Computed values

HSE06 (relaxed in HSE06) + transition-state theory with r2SCAN prefactors run on molecular H2 at an interstitial site in a-InGaZnO4, mean over near-void sites (remark: a learned potential made the glass; not checked against measurements) finished: log10 of the lowest-barrier hop's rate per second (charge 0, from H2 to one H on metal and a hydroxyl, at 100 °C) = 6.2, log10 of the lowest-barrier hop's rate per second (charge 0, from H2 to one H on metal and a hydroxyl, at 250 °C) = 7.8, log10 of the lowest-barrier hop's rate per second (charge 0, from H2 to one H on metal and a hydroxyl, at 400 °C) = 8.7